In3GaSe4 in P3m1, neutral Ga vacancy, 32-atom cell, from the pure elements
functional: MACE-MPA-0+D3(BJ) (machine-learned potential)
formation enthalpy: 1.9 eV

ordered Si$_{0.5}$Sn$_{0.375}$Ge$_{0.125}$ in P$\bar{4}$3m, #215, Sb-on-Sn substitution, 16.7% Sb doping
functional: DFT (PBEsol)
density of electronic states g(E) within roughly 0.4 eV on either side of the Fermi level: 0.252 states/eV per atom

epsilon-SnAg$_3$ in Pmmn, #59
functional: r2SCAN+D3(BJ)+SOC
remark: doubtful: it includes the strain energy of another functional's geometry
formation energy per atom: 0.0 eV/atom
measured: formation enthalpy -16.7 kJ/mol, or -0.0433 eV/atom (ε, 298 K, nominal composition Ag0.744Sn0.256, tin solution calorimetry)

LuScTa2O8 in Cm
functional: DFT (PBE)
harmonic average of the effective mass of holes over crystal directions: 8.710 m0
E$_{mix}$ (ref. LuTaO$_4$ and ScTaO$_4$, both C2/m): 8.010 meV per atom

ordered Mg$_{0.5}$Zn$_{0.5}$O in R$\bar{3}$m, #166
functional: SevenNet-0 (machine-learned potential)
formation energy per atom: -2.0 eV/atom

MoZrS$_4$ in P$\bar{6}$m2, #187, at a (0001) biaxial strain of -1.6%
functional: PBE+D3(BJ)
cell parameter a: 3.284 Å
c-axis lattice parameter: 12.09 Å

2H-aluminum monophosphide (10$\bar{1}$0) surface, 10.0 Å slab
functional: PET-MAD-S 1.6 (machine-learned potential)
specific surface energy: 0.9 J m⁻²

tin(IV) oxide (0001) surface in P3$_1$21, #152, 10.4 Å slab
functional: DFT (PBEsol)
specific surface energy: 0.6 J m⁻²

WMo in Imma
functional: DFT (PBE)
cell parameter a: 3.169 Å
length of lattice vector b: 4.486 Å
c-axis lattice parameter: 8.978 Å
ρ$_{calc}$: 14.56 g/cc
average nearest-neighbor distance: 2.746 Å
shortest nearest-neighbor distance: 2.746 Å

hexagonal Gd2O3 in P-3m1, (0001) surface, 11.7 Å film
functional: DFT (PBEsol)
ionisation energy: 5.8 eV

InBiSe$_3$ in R3m, #160, free-standing 2D crystal, 2L
functional: DFT-LDA
remark: doubtful
ionisation energy: 5.6 eV

La$_4$N$_3$F$_3$ in P2/m, #10
functional: hybrid DFT (HSE06)
theoretical E$_g$: 2.4 eV

Ta2NbP3 in C2
functional: DFT (r2SCAN)
density of electronic states g(E) within roughly 0.4 eV on either side of the Fermi level: 0.192 states/eV per atom

ordered Sc$_{0.75}$Al$_{0.25}$N in P$\bar{4}$3m, #215
functional: DFT (PBEsol)
highest phonon frequency at q = 0 for the cell used in the calculation: 627.8 cm-1
E$_{mix}$ (ref. AlN and ScN, both F$\bar{4}$3m): 70.86 meV per atom

SnZrTe$_4$ in P$\bar{3}$m1, #164, In-on-Sn substitution, 1/4 substitution
functional: rVV10
density of electronic states g(E) within roughly 0.4 eV on either side of the Fermi level: 0.465 states/eV per atom

Co$_2$MoTa (110) surface in Pmmm, #47, 8.6 Å slab
functional: DFT (PBEsol)
theoretical E$_g$: 0.0 eV